* ordered AlSb0.5As0.5 (space group P-4m2, tetragonal), substitutional nickel impurity at the aluminum site, ordered alloy, chemical potentials referenced to the elemental phases: r2SCAN+rVV10 with HSE06 band edges (remark: not checked against measurements) formation energy with the Fermi level at midgap 1.78 eV, most stable charge state with the Fermi level at midgap -1 e
* adsorbate-free rutile-type TiO2(110), ordered monolayer of the phosphonic acid C2H7O3P (R-PO(OH)2 → RPO3H* + H*, R = ethyl, H* on a surface anion), Γ = 5.23 molecules nm⁻², 2/cell: r2SCAN+rVV10 on rev-vdW-DF2 geometries (remark: this kind of calculation missed its lab check; sensitive to the slab's thickness; such changes were mostly too negative; not every molecule is bonded to the surface; a proton has passed between the heads, so the equation gives their average form) WF shift vs. uncoated substrate (flat-band vacuum-level step) -0.87 eV
* reaction MoO2(acac)2* → MoO2(CH3C(O)CC(CH3)O)(acac)* + H* on Mo(110) precovered with 4.6 O per nm², 1.75 nm² cell, acac: acetylacetonate: rev-vdW-DF2 transition-state C–H bond length for the bond being broken 1.59 Å, magnitude of the imaginary vibrational wavenumber at the saddle point, slab kept rigid 1110 cm-1, total net Bader charge of the adsorbed species in the TS geometry -2.71 e, change in forward activation energy on including zero-point energy -0.17 eV
* reactant complex of the gas-phase ligand exchange ScCp2Cl + AlCl3 → ScCpCl2 + AlCpCl2, total electron spin 0: ωB97M-V//ωB97X-D3(BJ) (remark: not checked against measurements) enthalpy change from the free reactants at 298 K -177.6 kJ mol⁻¹
* Ga-Zn-O in the amorphous phase (Ga:Zn at. ratio 1:1), O atom (of a hydroxyl; neighbours Ga at 1.89 Å (which has 4 O), Ga at 2.15 Å (5 O); H at 0.999 Å; 1.0 Å from the defect) at interstitial H (charge +1; as a hydroxyl; nearest metals Ga at 2.4 Å, Zn at 2.6 Å, Zn at 2.6 Å, Ga at 2.6 Å and Zn at 2.7 Å): HSE06 on r2SCAN geometries (remark: such values missed their lab check; a learned potential made the glass) C_Q(¹⁷O) 6.71 MHz, electric-field-gradient (EFG) asymmetry η 0.24
* Ni (nickel) (space group Fm-3m, cubic), suspended 0.73 nm diameter [100]-oriented nanowire, periodic cell of 14 atoms, current parallel to the wire, at 300 K: r2SCAN on rescaled PBEsol geometries (remark: not checked against measurements; a lower magnetic state may have been missed) ballistic electrical conductance for a chemical potential shift of -0.2 eV 5.81 G₀, ballistic electrical conductance for a chemical potential shift of -0.1 eV 6.56 G₀, ballistic electrical conductance for a chemical potential shift of +0.1 eV 5.13 G₀, ballistic electrical conductance for a chemical potential shift of +0.2 eV 5.26 G₀
* β-Si3N4(0001) surface with 6.0 NH2 groups and 6.0 NH groups per nm², etch step (*N)SiF3 + Cl2(g) → *NCl + SiClF3(g) (Cl2 breaking the last Si-N back bond; once the site has reacted with 2 HF; the site also has a dative bond), 1.50 nm² supercell: RPBE//r2SCAN+rVV10 (remark: not checked against measurements; other bonds change too; the by-product is still bonded; the reference surface relaxed to a lower form) ΔE_rxn from isolated reactants to adsorbed products (before desorption) 0.19 eV, desorption energy E_des of the volatile product -0.39 eV
* the aqueous cleavage of the Si-Si bond of SiHF-Si on an edge of a ten-atom cage cut from silicon and capped with H, as on a (100) face (a cluster model of silicon) by water (helped by H3PO4), 3 further explicit waters, etchant at 1 mol/L, associative path: ωB97M-V/C-PCM//B3LYP-D4 (remark: this method missed its lab check) Δ‡G at 25 °C (greatest increase from the reactants or any preceding local minimum) 107.3 kJ mol⁻¹, log10 of the per-bond transition state theory rate in s⁻¹ at 25 °C in 1 M etchant -6.0
* OsAl (space group Pm-3m, cubic), molybdenum diffusing by the vacancy mechanism, Al sublattice, paired with V_Al, rich limits at the elemental references or the onset of spontaneous vacancy formation, other compounds not considered: PBEsol on r2SCAN geometries (remark: the same calculation in r2SCAN missed its lab check; diffusion in real samples may be far faster) activation energy of diffusion with equilibrium vacancies, Os-rich 7.20 eV, activation energy of diffusion with equilibrium vacancies, Al-rich 7.91 eV
* PH3 adspecies on the Si termination of Mo5Si3(110): rev-vdW-DF2 (remark: this method missed its lab check on binding energies) adsorption free energy in the harmonic approximation at 200 °C and 10 Pa -0.17 eV, adsorption free energy in the harmonic approximation at 300 °C and 10 Pa 0.08 eV, adsorption free energy in the harmonic approximation at 400 °C and 10 Pa 0.32 eV
* bond scission in adsorbed SiFCH3 yielding SiCH3* + F* on the Si/Ti-terminated (131) plane of the C54 polymorph of TiSi2 (Miller indices for a < b < c): harmonic transition-state theory on rev-vdW-DF2 (remark: this method missed its lab check on barriers; no saddle, as the path falls straight to the products; a reactant or product has no intact minimum) log10 k_b (s⁻¹ per site, unit coverages) at 300 °C 7.8
* gaseous YEt2(NH2), name: amidodiethylyttrium: binary-encounter-Bethe (BEB) theory on G0W0 levels//ωB97X-D3(BJ) (remark: not checked against measurements) k_iz (Maxwellian, T_e = 2 eV) 1.3e-15 m³/s, k_iz (Maxwellian, T_e = 3 eV) 7.5e-15 m³/s, k_iz (Maxwellian, T_e = 5 eV) 3.8e-14 m³/s, k_iz (Maxwellian, T_e = 10 eV) 1.7e-13 m³/s